Computed values

Formula  System  Theory  Remark  Stable charge across the gap of bixbyite In2O3 [e]
O vacancy near the interface between amorphous Al2O3 and bixbyite In2O3(001), Al2O3 on top  at a depth of 1.9 Å in amorphous Al2O3 from interface 1, 3-fold coordinated by Al  HISS  one site in one model; shallow levels aren't counted; includes a wider rearrangement of the stack; a lower structure may be missing  2